Calculated properties

| Formula | Symmetry | Theory | ρλ along the worst axis [×10⁻¹⁶ Ω m²] |
|---|---|---|---|
| orthorhombic IrCo2Zr2 | Immm, no. 71 | r2SCAN | 19.3 |